Calculated properties

r2SCAN+U run on V₂AgO₆ (P1̄) finished: mean atomic volume = 11.6 Å³/atom